First-principles data

1. Fe2CuPt [P4/mmm]: BEEF-vdW (remark: doubtful: the cell and its end members may not have kept one structure) mixing enthalpy with respect to Pm-3m Fe3Pt and Pm-3m Cu3Pt 12.02 meV per atom